Simulation summary

r2SCAN+rVV10 on rev-vdW-DF2 geometries predicts that an ordered monolayer of the thiol C6HF5S (R-SH → RS* + ½ H2, R = pentafluorophenyl) on clean Al(111) (2.9 molecules per nm², 1 per cell) (remark: not checked against measurements) has a work function of the bare surface of 4.14 eV.